First-principles data

gaseous Sb(SH)⁻, doublet, anion of: (sulfanyl)antimony | ωB97X-D3(BJ) | zero point energy (ZPE): 0.230 eV